Computed values

Within DFT (r2SCAN), tetragonal Ir2Mg2Zn (P4/mbm, #127) is found to have a Mg-site V_zz of 2.43 ×10²¹ V/m², a Mg quadrupolar asymmetry parameter η_Q of 0.65, a magnitude of the Mg quadrupole coupling constant of 11.7 MHz, a frequency of the uppermost Mg NQR line of 3.28 MHz, a Zn-site V_zz of 12.7 ×10²¹ V/m² and a Zn quadrupolar asymmetry parameter η_Q of 0.00. tetragonal Pt4YZn8 (I4/mmm, #139) was studied in DFT (r2SCAN), where its Y-site V_zz equals 4.05 ×10²¹ V/m² and its Y quadrupolar asymmetry parameter η_Q equals 0.00. orthorhombic Bi4HfSc3 (Cmmm, #65) was studied in r2SCAN+rVV10, where its Hf-site V_zz equals 2.15 ×10²¹ V/m², its Hf quadrupolar asymmetry parameter η_Q equals 0.16, its magnitude of the Hf quadrupole coupling constant equals 176 MHz and its frequency of the uppermost Hf NQR line equals 37.5 MHz. rhombohedral B6InLa4Ni2 (R-3m, #166) was studied in DFT (r2SCAN), where its Ni-site V_zz equals -3.64 ×10²¹ V/m², its Ni quadrupolar asymmetry parameter η_Q equals 0.00, its magnitude of the Ni quadrupole coupling constant equals 14.2 MHz, its frequency of the uppermost Ni NQR line equals 7.12 MHz, its In-site V_zz equals 8.19 ×10²¹ V/m² and its In quadrupolar asymmetry parameter η_Q equals 0.00. Within DFT (r2SCAN), hexagonal Fe3InSn5 (P6/mmm, #191) is found to have a Fe-site V_zz of -5.44 ×10²¹ V/m², a Fe quadrupolar asymmetry parameter η_Q of 0.81, an In-site V_zz of -2.32 ×10²¹ V/m², an In quadrupolar asymmetry parameter η_Q of 0.00, a magnitude of the In quadrupole coupling constant of 43.2 MHz and a frequency of the uppermost In NQR line of 7.20 MHz. Within r2SCAN+rVV10, orthorhombic ScTe3Y2 (Immm, #71) is found to have an Y-site V_zz of -1.37 ×10²¹ V/m², an Y quadrupolar asymmetry parameter η_Q of 0.09, a Sc-site V_zz of 1.02 ×10²¹ V/m², a Sc quadrupolar asymmetry parameter η_Q of 0.19, a magnitude of the Sc quadrupole coupling constant of 5.45 MHz and a frequency of the uppermost Sc NQR line of 1.16 MHz. monoclinic bromotrifluoromethane (P21/c, #14) was studied in r2SCAN+rVV10, where its C-site V_zz equals -1.47 ×10²¹ V/m², its C quadrupolar asymmetry parameter η_Q equals 0.01, its Br-site V_zz equals 82.4 ×10²¹ V/m², its Br quadrupolar asymmetry parameter η_Q equals 0.01, its magnitude of the Br quadrupole coupling constant equals 615 MHz and its frequency of the uppermost Br NQR line equals 307 MHz. Within DFT (r2SCAN), orthorhombic Pt2Sn (Pnma, #62) is found to have a Sn-site V_zz of -12.5 ×10²¹ V/m² and a Sn quadrupolar asymmetry parameter η_Q of 0.39. MnFe2I6Br2 (P-3) was studied in r2SCAN+U+rVV10, where its I-site V_zz equals 35.0 ×10²¹ V/m², its I quadrupolar asymmetry parameter η_Q equals 0.68, its magnitude of the I quadrupole coupling constant equals 581 MHz, its frequency of the uppermost I NQR line equals 162 MHz, its Br-site V_zz equals 20.7 ×10²¹ V/m² and its Br quadrupolar asymmetry parameter η_Q equals 0.00. orthorhombic AgAt5Cs2 (Fmmm, #69) was studied in r2SCAN+rVV10, where its Cs-site V_zz equals 3.20 ×10²¹ V/m², its Cs quadrupolar asymmetry parameter η_Q equals 0.83, its magnitude of the Cs quadrupole coupling constant equals 0.265 MHz, its frequency of the uppermost Cs NQR line equals 0.053 MHz, its Ag-site V_zz equals -14.0 ×10²¹ V/m² and its Ag quadrupolar asymmetry parameter η_Q equals 0.08. MgZnV4O10 (Amm2) was studied in r2SCAN+U, where its Mg-site V_zz equals -0.77 ×10²¹ V/m², its Mg quadrupolar asymmetry parameter η_Q equals 0.98, its magnitude of the Mg quadrupole coupling constant equals 3.72 MHz, its frequency of the uppermost Mg NQR line equals 0.986 MHz, its Zn-site V_zz equals 1.90 ×10²¹ V/m² and its Zn quadrupolar asymmetry parameter η_Q equals 0.80. Within r2SCAN+rVV10, monoclinic La4PS2Se (P2/m, #10) is found to have a P-site V_zz of -0.32 ×10²¹ V/m², a P quadrupolar asymmetry parameter η_Q of 0.56, a Se-site V_zz of -1.25 ×10²¹ V/m² and a Se quadrupolar asymmetry parameter η_Q of 0.69. Within DFT (r2SCAN), NiGaV3Se8 (R3m) is found to have a Ni-site V_zz of 0.80 ×10²¹ V/m², a Ni quadrupolar asymmetry parameter η_Q of 0.00, a magnitude of the Ni quadrupole coupling constant of 3.12 MHz, a frequency of the uppermost Ni NQR line of 1.56 MHz, a Ga-site V_zz of 0.33 ×10²¹ V/m² and a Ga quadrupolar asymmetry parameter η_Q of 0.00. TlIn2CrBr6 (P21/c) was studied in r2SCAN+U+rVV10, where its Tl-site V_zz equals -6.49 ×10²¹ V/m², its Tl quadrupolar asymmetry parameter η_Q equals 0.64, its In-site V_zz equals 1.58 ×10²¹ V/m², its In quadrupolar asymmetry parameter η_Q equals 0.21, its magnitude of the In quadrupole coupling constant equals 29.4 MHz and its frequency of the uppermost In NQR line equals 4.89 MHz. orthorhombic MoNbV6 (Amm2, #38) was studied in DFT (r2SCAN), where its Nb-site V_zz equals 3.12 ×10²¹ V/m², its Nb quadrupolar asymmetry parameter η_Q equals 0.43, its magnitude of the Nb quadrupole coupling constant equals 24.2 MHz, its frequency of the uppermost Nb NQR line equals 3.97 MHz, its Mo-site V_zz equals -1.24 ×10²¹ V/m² and its Mo quadrupolar asymmetry parameter η_Q equals 0.27. ZnC (P-3m1) was studied in r2SCAN+rVV10, where its Zn-site V_zz equals 10.1 ×10²¹ V/m², its Zn quadrupolar asymmetry parameter η_Q equals 0.00, its magnitude of the Zn quadrupole coupling constant equals 29.7 MHz, its frequency of the uppermost Zn NQR line equals 8.91 MHz, its C-site V_zz equals 2.40 ×10²¹ V/m² and its C quadrupolar asymmetry parameter η_Q equals 0.00. Within DFT (r2SCAN), monoclinic Ca2Ni2P (C2/c, #15) is found to have a Ca-site V_zz of 3.90 ×10²¹ V/m², a Ca quadrupolar asymmetry parameter η_Q of 0.79, a magnitude of the Ca quadrupole coupling constant of 3.84 MHz, a frequency of the uppermost Ca NQR line of 0.769 MHz, a Ni-site V_zz of 5.17 ×10²¹ V/m² and a Ni quadrupolar asymmetry parameter η_Q of 0.66. Within DFT (r2SCAN), tetragonal As2CaCu6 (P4/mmm, #123) is found to have a Ca-site V_zz of 0.15 ×10²¹ V/m², a Ca quadrupolar asymmetry parameter η_Q of 0.00, a magnitude of the Ca quadrupole coupling constant of 0.143 MHz, a frequency of the uppermost Ca NQR line of 0.031 MHz, an As-site V_zz of 15.2 ×10²¹ V/m² and an As quadrupolar asymmetry parameter η_Q of 0.00. monoclinic BBr6Y4 (C2/c, #15) was studied in r2SCAN+rVV10, where its B-site V_zz equals -0.12 ×10²¹ V/m², its B quadrupolar asymmetry parameter η_Q equals 0.98, its magnitude of the B quadrupole coupling constant equals 0.119 MHz and its frequency of the uppermost B NQR line equals 0.068 MHz. tetragonal SnTeZr (P4/nmm, #129) was studied in DFT (r2SCAN), where its Zr-site V_zz equals -5.89 ×10²¹ V/m², its Zr quadrupolar asymmetry parameter η_Q equals 0.00, its magnitude of the Zr quadrupole coupling constant equals 25.0 MHz, its frequency of the uppermost Zr NQR line equals 7.51 MHz, its Sn-site V_zz equals -18.7 ×10²¹ V/m² and its Sn quadrupolar asymmetry parameter η_Q equals 0.00. Within DFT (r2SCAN), orthorhombic Dy3Ga9Pd2 (Immm, #71) is found to have a Pd-site V_zz of 1.41 ×10²¹ V/m², a Pd quadrupolar asymmetry parameter η_Q of 0.63, a magnitude of the Pd quadrupole coupling constant of 22.4 MHz and a frequency of the uppermost Pd NQR line of 6.30 MHz. orthorhombic BaS4Y2 (Cmcm, #63) was studied in r2SCAN+rVV10, where its Ba-site V_zz equals 7.27 ×10²¹ V/m², its Ba quadrupolar asymmetry parameter η_Q equals 0.26, its magnitude of the Ba quadrupole coupling constant equals 41.5 MHz, its frequency of the uppermost Ba NQR line equals 21.0 MHz, its Y-site V_zz equals -5.35 ×10²¹ V/m² and its Y quadrupolar asymmetry parameter η_Q equals 0.43. Within DFT (r2SCAN), Be(OH)2 (P212121) is found to have a Be-site V_zz of 0.07 ×10²¹ V/m², a Be quadrupolar asymmetry parameter η_Q of 0.55, a magnitude of the Be quadrupole coupling constant of 0.089 MHz and a frequency of the uppermost Be NQR line of 0.047 MHz. Ti6AuGa (Pm-3) was studied in DFT (r2SCAN), where its Ti-site V_zz equals 3.54 ×10²¹ V/m², its Ti quadrupolar asymmetry parameter η_Q equals 0.79, its magnitude of the Ti quadrupole coupling constant equals 21.2 MHz, its frequency of the uppermost Ti NQR line equals 4.23 MHz, its Ga-site V_zz equals -0.05 ×10²¹ V/m² and its Ga quadrupolar asymmetry parameter η_Q equals 0.07.